crystal; symmetry; case; theory; remark; result
Si₅₂N₅₆H₁₆ model of Si-rich a-SiN:H with 13% hydrogen content; -; reaction Si-H + HBr → Si-Br + H2 of one molecule with one Si-H bond, mean from a sample of 3 typical bonds; rev-vdW-DF2 on r²SCAN+rVV10 geometries; "the same calculation in r2SCAN+rVV10 missed its lab check on reaction energies; the glass is a bond-switching model"; overall reaction energy from the separated molecule and glass to the reacted glass and gaseous by-product (negative if exothermic) -0.43 eV
alpha-quartz GeO2; P3121; P on Ge's site, charge +1, C2 symmetry, local vibrational mode: the 4th highest of 9, mostly of atoms other than the defect's P; DFT (r2SCAN); -; "fractional contribution to the mode's kinetic energy from the largest contributor of 4 oxygen atoms 1.54 Å from the defect's phosphorus 0.31; KE(O)/KE(mode) for O at 1.54 Å from defect P (2nd highest ratio of 4 such atoms) 0.26; proportion of the vibrational mode's kinetic energy carried by an O neighbour 1.54 Å away from the P of the defect (3rd greatest share of 4 such neighbours) 0.20; mode kinetic energy fraction on the 4th largest contributor of the 4 O neighbours 1.54 Å from the defect's P 0.20"